We ran HSE06@PBE on a two-dimensional structure of Se1 Te3 W2 (+3% in-plane uniaxial strain perpendicular to the shortest lattice vector, other dimensions fixed) (remark: doubtful) and found that its ionization potential is 4.82 eV.
We ran CHGNet 0.3.0 (machine-learned potential) on Ca2 I1 P1 (space group R-3m) (uniaxial strain ε = +1.2% along [11-20]) and found that its strain energy E_s is 0.435 meV/atom and its uniaxial stress (tension positive) is 0.390 GPa.
When Al2 In1 N3 (space group Cm) is calculated with PBE+D4, the calculated minimum vertical band gap is 1.826 eV.
We ran PBE on BaSrTi2O6 (space group Amm2) (-0.75% uniaxial strain along [001]) and found that its longest center-to-vertex distance in the Sr coordination polyhedron is 3.006 Å and its average transverse strain is 0.169 %.